First-principles data

Crystal & Space group & System & Method & Remark & Result \\
\hline
Au$_{5}$Ag intermetallic & P-62m & - & PET-OMAD-S (machine-learned potential) & - & minimum optical phonon frequency ω$_{min}$ at the Γ point (imaginary modes negative) 49.45 1/cm \\
AlAg$_{2}$AsS$_{4}$ & P1 & +2.4% isotropic strain within the (001) plane & GGA-PBEsol & - & minimum optical phonon frequency ω$_{min}$ at the Γ point (imaginary modes negative) 33.90 1/cm \\
tungsten aluminum oxide (WAlO$_{4}$) & C2/m & - & PET-OMat-S+D3(BJ) (machine-learned potential) & doubtful & minimum optical phonon frequency ω$_{min}$ at the Γ point (imaginary modes negative) 149.1 1/cm \\
LaYO3 & P21/m & - & r²SCAN & - & minimum optical phonon frequency ω$_{min}$ at the Γ point (imaginary modes negative) 92.55 1/cm; average high-frequency dielectric constant 3.531; isotropically averaged refractive index n(λ → ∞) 1.879 \\
barium strontium calcium sulfide (Ba$_{2}$SrCaS$_{4}$) & P2/m & - & r²SCAN & - & minimum optical phonon frequency ω$_{min}$ at the Γ point (imaginary modes negative) 69.83 1/cm; average high-frequency dielectric constant 4.461; isotropically averaged refractive index n(λ → ∞) 2.112 \\
cadmium mercury zinc selenide (CdHgZn$_{2}$Se$_{4}$) & P-42m & - & GGA-PBEsol & - & minimum optical phonon frequency ω$_{min}$ at the Γ point (imaginary modes negative) 30.69 1/cm \\
TlPN2 & Fd-3m & - & GGA-PBEsol & - & minimum optical phonon frequency ω$_{min}$ at the Γ point (imaginary modes negative) -216.1 1/cm; extraordinary minus ordinary refractive index 0.000 \\
Zn2Ga3AlO8 & R-3m & - & GGA-PBEsol & - & minimum optical phonon frequency ω$_{min}$ at the Γ point (imaginary modes negative) 127.6 1/cm; average high-frequency dielectric constant 4.046; isotropically averaged refractive index n(λ → ∞) 2.011; extraordinary minus ordinary refractive index -0.021 \\